trigonal GaB5P3As3 in P3m1, No. 156 by DFT-r2SCAN -> lattice parameter a 3.362 Å, c-axis lattice parameter 17.03 Å
hexagonal BAs in P-6m2, No. 187 by rev-vdW-DF2 -> lattice parameter a 3.388 Å, c-axis lattice parameter 7.365 Å, density 3.888 g/cm³, mean NN distance 1.956 Å, mean interlayer spacing ⟨d⟩ 3.683 Å; vs lab value: BAs (zincblende, F-43m): density = 5.22 g/cm³ (300 K)
orthorhombic Ag2S (100) in Cmcm, No. 63, 9.2 Å film by DFT-PBE -> computed bandgap 1.85 eV; vs lab value: bulk Ag2S (P21/c): band gap = 1.14 eV
monoclinic TaS3 in P2_1/m, No. 11, phosphorus incorporated on the sulfur sublattice (site 6 of 9), 1 in 36 by PBE+D3(BJ) -> lattice parameter a 9.412 Å, unit-cell parameter b 3.342 Å, c-axis lattice parameter 14.38 Å, average distance from the dopant site to its 4 nearest neighbors 2.476 Å, volume change per atom -0.739 %
tetragonal GaAl2 in I4/mmm, No. 139 by DFT-PBE -> mean density of states in a window of roughly ±0.2 eV centred on EF 0.418 states/eV per atom
antifluorite Na2Te by MACE-MPA-0 (machine-learned potential) -> enthalpy of formation -0.96 eV per atom; vs lab value: formation enthalpy = -82 kcal/mol, or -1.19 eV/atom (CaF2 type, 298 K)
CdHgZnTe3 in Imm2, (010) surface, 9.0 Å film by DFT-HSE06 -> electron affinity 3.61 eV
WC-type MoN (11-20) in P-6m2, No. 187, 5.7 Å film by DFT-PBE -> mean density of states in a window of roughly ±0.2 eV centred on EF 0.475 states/eV per atom
monoclinic Hf6C5 in C2/m, No. 12 by DFT-PBEsol -> enthalpy of formation -1.00 eV per atom
rhombohedral ordered In0.5Al0.5P0.5As0.5 in R3m, No. 160, neutral arsenic self-interstitial, 28-atom cell by DFT-PBE -> computed largest energy gap near the Fermi level 0.415 eV, computed energy of the lowest unoccupied state relative to the highest occupied state 0.000 eV
orthorhombic HfWTi2O8 in Cmm2, No. 35, neutral titanium vacancy (site 1 of 2), 24-atom cell, from the pure elements by DFT-PBEsol -> formation energy 3.79 eV
rhombohedral ordered Ga0.5Al0.5As0.5Sb0.5 in R3m, No. 160 by DFT-PBE -> enthalpy of formation -0.27 eV per atom
Ni2Au3Al3 in P4mm, (110) surface, 9.2 Å film by PET-OMat-S (machine-learned potential) -> γ_surf 0.78 J m-2
orthorhombic Zr2TiSnN4Cl4 in Fmm2, No. 42, two-dimensional crystal, 1 layer by DFT (LDA) (remark: doubtful: it includes the strain energy of another functional's geometry) -> enthalpy of formation -1.68 eV per atom
monoclinic FeMoSi2 in P2_1, No. 4 by DFT-PBEsol -> net spin moment 0.07 μB per atom
orthorhombic Ta2O5 in Pbam, No. 55 by mBJ -> computed largest energy gap near the Fermi level 4.328 eV, computed energy of the lowest unoccupied state relative to the highest occupied state 4.328 eV; vs lab value: Ta2O5 (phase not stated): band gap = 3.9 eV
SeS2 in C2 by DFT (LDA) (remark: doubtful: it relaxed to a cell whose proportions differ from the given one's by over 8%) -> volume per atom 21.2 A^3/atom
hexagonal GaVC2 in P6_3mc, No. 186 by WC (remark: doubtful: it includes the strain energy of another functional's geometry) -> enthalpy of formation 0.38 eV per atom
Sn2GeSi5 in R3m, Ga substituting for Si (next to 4 Sn), 20% Ga by DFT-PBE -> mean density of states in a window of roughly ±0.4 eV centred on EF 0.167 states/eV per atom
MnCo3 in P4/mmm, (110) surface, 5.9 Å film by DFT-PBEsol -> γ_surf 2.61 J m-2
orthorhombic TiMoSi4 in F222, No. 22, niobium incorporated on the molybdenum sublattice, 1 in 6 by DFT-PBEsol -> lattice parameter a 4.669 Å, unit-cell parameter b 8.178 Å, c-axis lattice parameter 8.536 Å, average distance from the dopant site to its 10 nearest neighbors 2.664 Å, volume change per atom 0.705 %
trigonal PbSiGe2 (11-20) in P3m1, No. 156, 6.3 Å film by DFT-r2SCAN -> density of states at the Fermi level 0.419 states/eV per atom
monoclinic BiSbSeTe2 in Pm, No. 6 by DFT-PBE (remark: doubtful: it includes the strain energy of another functional's geometry) -> enthalpy of formation -0.21 eV per atom
monoclinic Zr2TiSnS8 in C2/m, No. 12, neutral tin-on-sulfur antisite (next to 1 Sn and 2 Zr), 24-atom cell, from the pure elements by DFT (LDA) (remark: doubtful: it includes the strain energy of another functional's geometry) -> formation energy 0.75 eV